Simulation summary

Compound; System; Method; Remark; Quadrupole coupling C_Q of ¹⁷O [MHz]
amorphous In-Ga-O with In:Ga = 1:5; "O atom (bonded to 1 In and 2 Ga; 2.94 Å from the defect) at an O vacancy with one H 2.2 Å away (charge -1; as H on metal; the missing O was bonded to 3 Ga; the metals nearest to the vacant site are Ga at 1.5 Å, Ga at 1.6 Å, Ga at 2.2 Å, In at 3.2 Å and Ga at 3.4 Å)"; LAK on r²SCAN geometries; "such values missed their lab check; a learned potential made the glass; metals trap two of the electrons, and in HSE06 such forms are almost never as stable as charge +1; the sign means little, as η is near 1"; 4.95
amorphous In-Ga-O with In:Ga = 1:2; O atom (bonded to 1 In and 2 Ga at 1.87 to 2.16 Å), quenched, defect-free, sample ID 8; HSE06 on r²SCAN geometries; "such values missed their lab check; a learned potential made the glass"; 5.14
amorphous Ga-Zn-O with Ga:Zn = 2:1; O atom (bonded to 3 Ga at 1.88 to 1.91 Å), quenched, defect-free, sample ID 8; HSE06 on r²SCAN geometries; "such values missed their lab check; a learned potential made the glass"; 5.46